crystal, symmetry, method, density of states within about 0.2 eV of the Fermi level [states/eV per atom], spin polarisation near the Fermi level [%], largest spin moment on one atom [μB]
FePt6Pd, Pmm2, DFT (PBEsol), 1.262, -13.01, 3.235